Q: What does ωB97M-V//ωB97X-D3(BJ) give for the gas-phase ion-pair formation e⁻ + CHF2OCH3 → CHF2O⁻ + CH3⁺ + e⁻ (parent molecule: difluoromethyl methyl ether) (remark: not checked against measurements)?
A: The E$_{th}$ (thermochemical, 0 K) is 9.94 eV.

Task: estimate the r2SCAN+rVV10 result for perovskite (SrTiO$_3$)_8 containing 4 substitutional Ba at Sr positions (one quasi-random cell, (001) film at -1% biaxial strain, space group P42mc) (remark: not checked against measurements; for one orientation of the dopants).
Answer: O-projected weight of the valence band edge 0.99 and Ti character of the CBM 0.96

Task: estimate the transition-state theory on optB88-vdW//r2SCAN+rVV10 result for the reaction [C6H13S]* + MoCl5 → Cl* + [C6H13S]MoCl4 at a full inhibitor layer of hexanethiol (bound by HexSH → C6H13S* + ½ H2; 6.1 per nm²) on W (110), bare (1.48 nm² slab cell, gas phase at 10 Pa) (remark: not checked against measurements; each molecule is taken to wait as the bound ion; from a constrained structure, not a true saddle; the adsorbed precursor is ionized, so this holds only at about one per cell; the final products' energy is unknown; the top may be a constrained point on the way into the layer; with estimated vibrations).
Answer: log10 of the site-normalized net reaction rate in s⁻¹ at 250 °C, with competing channels neglected -29.6, log10 of the site-normalized net reaction rate in s⁻¹ at 400 °C, with competing channels neglected -23.2 and log10 of the site-normalized net reaction rate in s⁻¹ at 550 °C, with competing channels neglected -19.1

Task: estimate the PBEsol ΔSCF on r2SCAN+rVV10 geometries result for a surface Hf atom (bonded to 6 O, and to F of the adsorbate; 1.6 Å below the adsorbate-free surface's top heavy atom; one of 2 alike) beside intact adsorbed ClF3 on hydroxylated (-111) surface of monoclinic HfO$_2$ with 2.3 terminal and 2.3 bridging OH groups per nm² (0.76 nm⁻² coverage) (remark: its lab check passed, but had no case like this; partly dissociated, with a bond stretched by over 18%; at best metastable, as a reacted form is lower; less sure for a transition metal in a compound).
Answer: Hf 4f7/2 binding energy shift relative to the substrate peak 0.23 eV

Q: What does r2SCAN+rVV10 give for wurtzite GaN with Sr on 12.5% of the cation sites and Ti on 12.5% of the cation sites (stress-free, one quasi-random Ga36Sr6Ti6N48 cell, uniform polarization reversal through the layered hexagonal structure)?
A: The average displacement of the anions with respect to the cations is 1.258 Å and the average dynamical charge per anion along the switching path is -3.03 e.

Q: What does ωB97M-V//ωB97X-D3(BJ) give for gaseous PtO(CH3)2?
A: The E(triplet) − E(singlet) is 22.5 kJ/mol.

Task: estimate the binary-encounter-Bethe (BEB) theory on Hartree-Fock orbitals with an ωB97M-V threshold result for gaseous C6H5I (name: iodobenzene) (remark: not checked against measurements).
Answer: total electron impact ionisation cross-section at 10 eV 0.336 Å², total electron impact ionisation cross-section at 12 eV 1.60 Å², total electron impact ionisation cross-section at 15 eV 3.78 Å², total electron impact ionisation cross-section at 20 eV 7.47 Å², total electron impact ionisation cross-section at 30 eV 12.6 Å² and total electron impact ionisation cross-section at 50 eV 16.6 Å²

Q: What does DFT-r2SCAN give for interfacial O in the Cu(111)/N-TaN(0001) coincidence interface (N-terminated TaN, WC structure type) (most favorable segregation site, 1 solute per 0.66 nm², supercell with 4:3 surface cells, rotation angle 30°, in-plane strains in TaN of -0.6% and -0.6%) (remark: an idealized interface, with no sites tried inside the TaN)?
A: The nearest Cu neighbour distance from the O solute is 1.93 Å, the nearest N neighbour distance from the O solute is 2.65 Å, the O solute charge from Bader analysis is -1.11 e and the Voronoi atomic volume of segregated O is 9.8 Å3.